BH2OC(CF3)(CHC(CF3)(O)) surface species on Ir(211) by rev-vdW-DF2 (remark: a bond is so stretched that an adsorbate may be little more than its pieces; some starts fell apart, so it may be short-lived) -> shortest bond from adsorbate B to surface Ir 2.08 Å, shortest bond from adsorbate H to surface Ir 1.64 Å, shortest bond from adsorbate C to surface Ir 2.11 Å, shortest bond from adsorbate O to surface Ir 2.06 Å, B-H bond length within the adsorbate 1.20 Å, B-O bond length within the adsorbate 1.37 Å